First-principles data

PBEsol run on intermetallic La6GaSn2, slab cut parallel to the (10-10) plane, about 7 Å thick (on the ordered crystal's own axes) finished: density of states within about 0.2 eV of the Fermi level = 1.387 states/eV per atom